Computed values

| formula | system | method | remark | shortest Ru-Al bond distance [Å] | longest Ru-Al bond distance [Å] | shortest Ru–Ru bond length [Å] | longest Ru–Ru bond [Å] | Ru(surface)-F(adsorbate) bond distance [Å] | Ru(surface)-Si(adsorbate) bond distance [Å] |
|---|---|---|---|---|---|---|---|---|---|
| clean (110)-oriented RuAl surface | surface Ru atom (bonded to 6 Al and 4 Ru, and to F and Si of the adsorbate; level with the adsorbate-free surface's top heavy atom) beside intact adsorbed SiF4, θ = 1.00 nm⁻² | r2SCAN+rVV10 | partly dissociated, with a bond stretched by over 18%; at best metastable, as a reacted form is lower | 2.55 | 2.64 | 2.95 | 3.06 | 2.36 | 2.77 |